DFT-PBEsol gives the (101) surface of CeRuAsO (space group P4/nmm) (3.6 Å film) a γ$_{surf}$ of 1.40 J m-2.